{"formula": "a-SiO2 (4.1 OH/nm²)", "case": "reaction O-H* + RuO4 → O-RuO3(OH)* at a full inhibitor layer of acetic acid (bound by AcOH + OH* → C2H3O2* + H2O; 3.4 per nm²), less one molecule per cell,, 1.45 nm² surface unit cell", "xc": "optB88-vdW//r²SCAN+rVV10", "remark": "not checked against measurements; one patch of a glass that a learned potential made; the slab has a lower form", "apparent barrier (transition state vs. separated reactants) [eV]": 0.74, "activation barrier relative to the adsorbed state [eV]": 1.30, "ΔETS = ETS(with inhibitor) − ETS(without inhibitor), best site on each surface [eV]": 0.21, "ΔE_rxn (separated reactants → adsorbed products) [eV]": 0.51}